Computed values

r2SCAN gives an In atom (bonded to 6 O; to 4 O without the defect; 3.00 Å from the defect) at interstitial H (charge +1; as a hydroxyl; nearest metals Zn at 2.4 Å, Zn at 2.6 Å, In at 2.7 Å, Ga at 3.0 Å and In at 3.0 Å) in amorphous InGaZnO$_{4}$ quenched at 270 K/ps (remark: such values missed their lab check, which had only other elements; a learned potential made the glass; includes a lasting rearrangement of the glass) a nuclear quadrupole interaction constant C_Q(¹¹⁵In) of -236 MHz and an asymmetry η$_{Q}$ of the quadrupole coupling tensor of 0.21.